[HfF5(H2O)2]⁻(aq), pentagonal bipyramidal, singlet by B3LYP-D4/C-PCM with 12 explicit outer waters -> mean bond length from Hf to F 2.056 Å, mean bond length from Hf to water 2.253 Å, number of hydrogen bonds donated to the outer waters 4, number of hydrogen bonds accepted from the outer waters 7
[HfF3(OH)(H2O)2] species in an aqueous medium, octahedral, singlet by B3LYP-D4/C-PCM with 12 explicit outer waters -> mean bond length from Hf to F 2.022 Å, mean bond length from Hf to hydroxide 2.005 Å, mean bond length from Hf to water 2.204 Å, number of hydrogen bonds donated to the outer waters 5, number of hydrogen bonds accepted from the outer waters 4